According to r²SCAN, As substituting for Si (site 3 of 5) in Sn₈Ge₃Si₅ [Pm, monoclinic] (1 in 10) has an a of 8.635 Å, a b-axis length of 4.281 Å, a cell length c of 12.78 Å, an average distance from the dopant site to its 4 nearest neighbors of 2.599 Å and a per-atom volume change ΔV/V_0 of 0.988 %. According to TM, Cd substituting for In in Y₂Sc₃InN₆ [P4mm, tetragonal] (1 in 4) (remark: doubtful: it includes the strain energy of another functional's geometry) has a substitution energy E_sub of 1.29 eV. According to HSE06, the (100) surface of SrCaTe4 [P4/nbm] (10.3 Å film) has a calculated energy band gap of 1.68 eV. At the r²SCAN level, Cd₄SiGe₃P₄As₄ [P1, triclinic] shows a heat of formation of -0.17 eV atom⁻¹. At the LDA level, Ge substituting for Sb in CaZnSbH [R-3m, rhombohedral] (1 in 8) (remark: doubtful: it includes the strain energy of another functional's geometry) shows a substitution energy E_sub of 0.77 eV. At the HSE06 level, ScCo₂ [P6₃/mmc, hexagonal] shows a net spin moment of 0.94 μB per atom. At the HSE06+D3(BJ) level, Sc substituting for vanadium in 1T-vanadium(IV) sulfide [P-3m1, trigonal] (1 in 9) shows a largest local spin magnetic moment μ_spin of 1.399 μ_B. At the GGA-PBEsol level, Ni substituting for Cd in zinc-blende cadmium monosulfide [F-43m, cubic] (1 in 16) shows a substitution energy E_sub of 1.67 eV. At the GGA-PBEsol level, artroeite (H₂PbAlO₂F₃) shows a calculated min. direct gap of 4.673 eV. According to r²SCAN, Zr6Al2P [P-62m] has a heat of formation of -0.68 eV atom⁻¹. At the r²SCAN level, the (11-20) Si₃CGe₂ surface [P3m1, trigonal] (5.5 Å film) shows a density of states N(E) averaged over approximately E_F ± 0.2 eV of 0.349 states/eV per atom. According to HSE06, the (110) Ti₂Rh surface [I4/mmm, tetragonal] (8.6 Å film) has an E_vac − E_F of 4.28 eV. According to r2SCAN+D4, the (111) dicesium cerium hexachloride surface [Fm-3m, cubic] (18.3 Å film) has a specific surface energy of 0.10 J m⁻². At the HSE06 level, a neutral Rb vacancy (site 2 of 2) in Rb4KH5 [R-3m] (40-atom cell, from the pure elements) (remark: doubtful: it includes the strain energy of another functional's geometry) shows a formation enthalpy of 3.46 eV. According to HSE12s, the (001) Ag₂Cu₅ surface [I4/mmm, tetragonal] (11.9 Å film) has a density of states N(E) averaged over approximately E_F ± 0.2 eV of 0.212 states/eV per atom. At the HSEsol level, a sheet of Sb6S3Se2Te4 [Cm] (1 layer) (remark: doubtful) shows an ionisation energy of 5.36 eV. According to HSE06, Sc₃GaN₄ [Cmmm, orthorhombic] has a calculated width of the largest electronic gap close to E_F of 1.593 eV and a calculated electronic gap between occupied and empty levels of 1.593 eV. At the r2SCAN+D4 level, the (100) surface of AgIBr2 [C2/m] (14.7 Å film) shows a specific surface energy of 0.18 J m⁻². According to r²SCAN, the (11-20) In₂Ga₂N₃As surface [P3m1, trigonal] (5.3 Å film) has a specific surface energy of 0.95 J m⁻². At the rVV10 level, Hf₂ZrNbS₈ [P3m1, trigonal] shows a density of states N(E) averaged over approximately E_F ± 0.4 eV of 0.239 states/eV per atom. At the r2SCAN+SOC level, a neutral vacant Zn site (next to 4 Ir and 6 Zn) in CaIr₄Zn₈ [I4/mmm, tetragonal] (26-atom cell, from the pure elements) (remark: doubtful: it includes the strain energy of another functional's geometry) shows a formation enthalpy of 1.85 eV. According to r²SCAN, the (110) MgRhPdZn surface [F-43m, cubic] (8.6 Å film) (remark: doubtful) has a density of states N(E) averaged over approximately E_F ± 0.2 eV of 0.310 states/eV per atom. At the GGA-PBEsol level, Y₅Bi₄Sb [Immm, orthorhombic] shows a volume of 30.0 Å^3/atom. According to r2SCAN+SOC, the (10-10) Ta₄Nb₅ surface [P-3m1, trigonal] (4.0 Å film) has a calculated energy band gap of 0.00 eV.